[optB88-vdW//rev-vdW-DF2] TiI4(ads) + AlCl3(ads) → AlCl3I(ads) + TiI3(ads) on Al-terminated γ-TiAl(110) (remark: this method puts whole depositions too far uphill; an adsorbed state has a lower form, perhaps behind a barrier): reaction energy (each species adsorbed separately) = -0.79 eV
[optB88-vdW//rev-vdW-DF2] the reaction SiClI2* → SiI2* + Cl* on Si-terminated C54-TiSi2(111) (remark: not checked against measurements): reaction energy (each species adsorbed separately) = 0.09 eV
[RPBE//rev-vdW-DF2] cleavage of hydrogen from surface-bound SiH2F, with SiHF and H both staying adsorbed, on NiSi2(111) terminated by silicon (remark: not checked against measurements): reaction energy (each species adsorbed separately) = 0.06 eV
[r²SCAN+rVV10] a-Ta2O5 slab with 4.7 surface OH per nm², reaction [C2H5O]* + HfCl4 → Cl* + [C2H5O]HfCl3 at a full inhibitor layer of ethanol (bound by EtOH + OH* → C2H5O* + H2O; 4.7 per nm²), slab cell with a surface area of 1.27 nm² (remark: not checked against measurements; in the adsorbed product the ligand only bridges to the surface; one patch of a glass that a learned potential made; the slab has a lower form): reaction energy (from the separated reactants to the adsorbed products) = -1.19 eV
[r²SCAN+rVV10] methylated amorphous SiO2 (a model of SiOCH), with 2.8 Si-CH3 and 1.4 OH per nm², carrying the product of O-H* + RuCp2 → O-Ru(C5H5)* + CpH, reaction Ru(C5H5)* + H2 → RuH* + CpH, slab cell with a surface area of 1.45 nm² (remark: not checked against measurements; one patch of a glass that a learned potential made; the slab may have a lower form): reaction energy (from the separated reactants to the adsorbed products) = -0.14 eV, reaction energy (from the separated reactants to the separated products) = 2.90 eV, desorption energy of the gaseous product = 3.04 eV
[r²SCAN+rVV10//rev-vdW-DF2] decomposition of adsorbed CH2CHCHC to adsorbed CHCHCHC and adsorbed H on silicon-terminated TiSi(210) (indexed with b < c < a) (remark: not checked against measurements): reaction energy (each species adsorbed separately) = -0.41 eV
[ωB97M-V//r²SCAN+rVV10] chlorinated monoclinic HfO2(-111), with 9.2 Cl per nm², ligand transfer Cl* + CH3COOH → CH3COO* + HCl, which hands CH3COO to a top Hf atom (originally bonded to 4 O and 3 Cl), 1.31 nm² cell (remark: not checked against measurements; a far lower form of the product probably exists; includes the strain of a crowded layer; the product has a lower form): reaction energy (from the separated reactants to the separated products) = 0.02 eV, desorption energy of the gaseous product = 0.32 eV
[optB88-vdW//rev-vdW-DF2] reaction cyclo[C(CH2CH3)(SiH3)CHCHCHCH]* → cyclo[C(CH2CH3)(SiH2)CHCHCHCH]* + H* on Si-terminated CoSi2(111) (remark: not checked against measurements): reaction energy (each species adsorbed separately) = -0.71 eV
[RPBE//rev-vdW-DF2] the reaction Ta(NH3)Cl2* → Ta(NH2)Cl2* + H* on N-terminated ε-TaN(10-11) (remark: this method puts whole depositions too far uphill): reaction energy (each species adsorbed separately) = -1.19 eV
[optB88-vdW//r²SCAN+rVV10] clean Cu(100), reaction HfCl4 → HfCl3* + Cl* at a full inhibitor layer of (dimethylamino)trimethylsilane (bound by SiMe3(NMe2) → SiC5H14N* + ½ H2; 2.0 per nm²), slab cell with a surface area of 1.01 nm² (remark: not checked against measurements; the inhibitors move aside, over an unknown barrier): reaction energy (from the separated reactants to the adsorbed products) = -0.85 eV
[optB88-vdW//rev-vdW-DF2] the reaction N2H4* → 2 NH2* on Mo(110) precovered with 10.7 O per nm², 1.12 nm² cell (remark: not checked against measurements; the layer has a lower arrangement that the search missed): reaction energy (each species adsorbed separately) = -2.28 eV
[r²SCAN+rVV10//rev-vdW-DF2] SiH3I* dissociation to SiH3* + I* on the Ti5Si3(0001) surface exposing both Si and Ti (remark: not checked against measurements; run without spin, with rev-vdW-DF2's change with spin added; the program warned about an electronic state; an adsorbate has partly split): reaction energy (each species adsorbed separately) = -1.61 eV
[RPBE//rev-vdW-DF2] chlorine loss from adsorbed SiClOH (SiClOH* → SiOH* + Cl*) on the Mo/Si-terminated (110) slab of tetragonal MoSi2 (remark: not checked against measurements): reaction energy (each species adsorbed separately) = -0.12 eV
[RPBE//r²SCAN+rVV10] Si(111), with one H on each top Si atom, etch step (*Si)3SiCl + Cl2(g) → (*Si)2SiCl2 + *SiCl (Cl2 breaking the Si-Si back bond), 1.15 nm² cell (remark: not checked against measurements; a ligand bridges two atoms, which the equation doesn't show; other bonds change too): reaction energy (from the separated reactants to the product) = 0.49 eV
[rev-vdW-DF2//r²SCAN+rVV10] m-ZrO2(-111) surface hydroxylated with 4.5 bridge-bonded OH per nm², reaction O-H* + SiH2(NEt2)2 → O-SiH2(NEt2)* + HNEt2 (first ligand exchange), lateral cell area of 1.33 nm² (remark: not checked against measurements; the by-product is still bonded): reaction energy (from the separated reactants to the adsorbed products, before desorption) = -1.19 eV, desorption energy of the gaseous product = 0.82 eV
[rev-vdW-DF2] CNH2* → CNH* + H* on W(110) (remark: not checked against measurements): reaction energy (each species adsorbed separately) = -0.57 eV